Simulation summary

crystal & space group & system & theory & remark & result \\
\hline
amorphous In-Ga-Zn oxide (In:Ga:Zn = 2:2:1) & - & O atom (bonded to 4 In; to 3 In without the defect; 2.59 Å from the defect) at interstitial H (charge -1; as H on metal; nearest metals In at 1.8 Å, In at 2.0 Å, Ga at 2.8 Å, In at 3.1 Å and Zn at 3.2 Å) & HSE06 on r2SCAN geometries & such values missed their lab check; a learned potential made the glass; usually not the lowest form at this charge & ¹⁷O QCC (C_Q) 2.26 MHz \\
Al(CH$_{3}$)$_{3}$Br_ads → Al(CH$_{3}$)$_{3}$_ads + Br_ads on aluminum-terminated Al$_{3}$Ti(110) & - & - & rev-vdW-DF2 & this method puts whole depositions too far uphill & ΔE$_{r}$ (each adsorbed species calculated separately) -0.31 eV \\
non-crystalline In-Ga oxide of metal composition In:Ga = 1:1 & - & In atom (neighbours O at 2.08, 2.16, 2.21, 2.21, 2.26 and 2.32 Å; nearest metal Ga at 3.14 Å; 4.16 Å from the defect) at an O vacancy (charge +1; the missing O was bonded to 2 In and 1 Ga; nearest metals In at 2.1 Å, In at 2.3 Å, Ga at 3.3 Å, In at 3.4 Å and In at 3.6 Å) & HSE06 on r2SCAN geometries & a learned potential made the glass; it may ionize in a larger cell; this form is never the stable one in HSE06 & site-projected s spin magnetisation (PAW sphere) 0.006 electrons; p-projected spin density integrated over the atomic PAW sphere 0.001 electrons; d spin density integrated over the atom's PAW sphere 0.000 electrons \\
hexagonal TiLa$_{3}$Sb$_{5}$ & P6$_{3}$/mcm & r2SCAN-optimized geometry & LAK & without dispersion, so weakly bound layers or chains may lie too far apart & ρλ along the a axis at constant λ 56.6 ×10⁻¹⁶ Ω m²; ρ₀λ product along c (constant mean free path approximation) 19.0 ×10⁻¹⁶ Ω m²; resistivity times electron mean free path (same λ for all states, from the directional mean of the conductivity) 34.1 ×10⁻¹⁶ Ω m² \\